Calculations on a C atom (in CO; bonded to O, and to Ir of the surface) of reacted Cr(CO)6 (split into C4CrO4 (on Ir), CO2 (with O from the slab, with no bond to the surface) and CO (on Ir)) on Ir(111), with a quarter layer of O in fcc hollows (2×2) (coverage 0.98 per nm²) with r²SCAN on r²SCAN+rVV10 geometries (remark: other products may be lower) yield a ground-state partial charge on C from Bader analysis of 0.99 e, a Q_Bader of C (final state, incl. core-hole charge) of 0.29 e and a screening electrons gained by the adsorbate with the core hole (Bader count, which overstates charge transfer) of 1.11.